Computed values

## Ga8Mg3Ca3 (Immm, #71)
DFT-r2SCAN results
mean Bader charge on calcium atoms: 1.35 e
mean Bader charge on gallium atoms: -0.92 e

## C16H14O10 (P-1, #2)
r2SCAN+rVV10 results
mean Bader charge on carbon atoms: 0.41 e
mean Bader charge on hydrogen atoms: 0.41 e
mean Bader charge on oxygen atoms: -1.24 e

## AlZn6Ag (P4/mmm, #123)
DFT-r2SCAN results
mean Bader charge on silver atoms: -0.35 e
mean Bader charge on zinc atoms: -0.07 e
mean Bader charge on aluminum atoms: 0.79 e

## LaPb2NaS4 (I4/mmm, #139)
r2SCAN+rVV10 results
mean Bader charge on sodium atoms: 0.86 e
mean Bader charge on lead atoms: 1.04 e
mean Bader charge on lanthanum atoms: 1.93 e
mean Bader charge on sulfur atoms: -1.22 e

## BiF3 (P-3c1)
DFT-r2SCAN results
mean Bader charge on bismuth atoms: 2.32 e
mean Bader charge on fluorine atoms: -0.77 e

## FePd2Au2 (I4/mmm)
DFT-r2SCAN results
mean Bader charge on iron atoms: 0.77 e
mean Bader charge on palladium atoms: -0.30 e
mean Bader charge on gold atoms: -0.08 e

## RhMnEuGe2 (I-4m2, #119)
DFT-r2SCAN results
mean Bader charge on europium atoms: 1.37 e
mean Bader charge on manganese atoms: 0.60 e
mean Bader charge on rhodium atoms: -0.78 e
mean Bader charge on germanium atoms: -0.59 e

## C15H11FN2O3S (P-1, #2)
r2SCAN+rVV10 results
mean Bader charge on carbon atoms: 0.15 e
mean Bader charge on hydrogen atoms: 0.16 e
mean Bader charge on oxygen atoms: -1.33 e
mean Bader charge on nitrogen atoms: -1.31 e
mean Bader charge on sulfur atoms: 3.21 e
mean Bader charge on fluorine atoms: -0.69 e

## Cu2Pd3Y2 (C2/m, #12)
DFT-r2SCAN results
mean Bader charge on yttrium atoms: 1.75 e
mean Bader charge on palladium atoms: -0.93 e
mean Bader charge on copper atoms: -0.36 e

## Ag3Cl2F3 (Cm, #8)
DFT-r2SCAN results
mean Bader charge on silver atoms: 0.97 e
mean Bader charge on chlorine atoms: -0.43 e
mean Bader charge on fluorine atoms: -0.68 e

## L21 InNi2Sc
DFT-r2SCAN results
mean Bader charge on scandium atoms: 1.53 e
mean Bader charge on nickel atoms: -0.76 e
mean Bader charge on indium atoms: -0.01 e

## SrCo2Ga (R-3m)
DFT-r2SCAN results
mean Bader charge on strontium atoms: 1.33 e
mean Bader charge on cobalt atoms: -0.50 e
mean Bader charge on gallium atoms: -0.32 e